compound & space group & case & theory & remark & result \\
\hline
zirconium nitride (ZrN) & #225 & uniaxial deformation normal to the (110) planes, Poisson effect suppressed & PBEsol & past the first instability in r2SCAN & true tensile stress σ at ε = 18% 46.3 GPa; true tensile stress σ at ε = 21% 48.8 GPa; true tensile stress σ at ε = 24% 50.3 GPa; true tensile stress σ at ε = 27% 50.7 GPa; true tensile stress σ at ε = 30% 50.5 GPa; true tensile stress σ at ε = 33% 50.1 GPa \\
gallium nitride (GaN) & #216 & tensile axis ∥ [111], all other σij = 0 & r²SCAN & - & true tensile stress σ at ε = 13.6% 34.6 GPa; true tensile stress σ at ε = 15% 34.1 GPa; true tensile stress σ at ε = 17.5% 28.2 GPa \\
tin disulfide (SnS2) & #164 & 1T polytype, uniaxial tension along [2-1-10], all other stress components relaxed & r2SCAN+rVV10 & past the first instability in r2SCAN+rVV10 & true tensile stress σ at ε = 17.5% 11.0 GPa; true tensile stress σ at ε = 20% 11.4 GPa; true tensile stress σ at ε = 22.5% 11.8 GPa; true tensile stress σ at ε = 25% 12.1 GPa; true tensile stress σ at ε = 27.5% 12.2 GPa; true tensile stress σ at ε = 30% 12.2 GPa \\
ZnTe & F-43m & in tension along [110], other stresses relaxed & PBEsol & - & true tensile stress σ at ε = 15% 6.56 GPa; true tensile stress σ at ε = 17.5% 7.04 GPa; true tensile stress σ at ε = 20% 7.37 GPa; true tensile stress σ at ε = 22.5% 7.58 GPa; true tensile stress σ at ε = 25% 7.61 GPa; true tensile stress σ at ε = 27.5% 7.59 GPa \\
HfS2 & P-3m1 & 1T polytype, in tension along [0001], other stresses relaxed & r2SCAN+rVV10 & - & true tensile stress σ at ε = 1% 0.34 GPa; true tensile stress σ at ε = 2.5% 0.74 GPa; true tensile stress σ at ε = 5% 1.18 GPa; true tensile stress σ at ε = 7.5% 1.38 GPa; true tensile stress σ at ε = 8.8% 1.47 GPa; true tensile stress σ at ε = 10% 1.49 GPa \\
tantalum nitride (TaN) & #189 & ε polymorph, pulled along [10-10] with the five other stress components held at zero & PBEsol & - & true tensile stress σ at ε = 15% 45.2 GPa; true tensile stress σ at ε = 17.5% 47.5 GPa; true tensile stress σ at ε = 18.6% 47.9 GPa; true tensile stress σ at ε = 20% 47.8 GPa; true tensile stress σ at ε = 22.5% 42.1 GPa \\